hexagonal Nb2TiC (P6_3/mmc) was studied in GGA-PBEsol, where its calculated band gap equals 0.00 eV.
orthorhombic ordered Hf0.25Ti0.75Si (Pmn2_1) (ordered Pmn21 structure with 20% unlike-atom pairs) was studied in GGA-PBEsol, where its calculated band gap equals 0.00 eV.